Calculated properties

formula & system & method & remark & difference of the Zr 3d binding energy from that of gaseous ZrF4 (the solid's counted from the Fermi level, and the gas's from the vacuum level) [eV] \\
\hline
ZrO$_2$ (amorphous) contacted on both sides by TiN(001) & Zr atom (bonded to 5 O at 1.98 to 2.29 Å and 1 N at 2.26 Å; 2.3 Å into the amorphous ZrO2 from the electrode's outer plane) in a stack & r2SCAN ΔSCF & atoms' shifts narrowly missed their lab check; one small model of the interface; the stack has a lower, rebuilt form; a final state screened by an electron from the metal, up to 1 eV under the poorly screened one; the oxide's binding energies are probably too high & -9.45 \\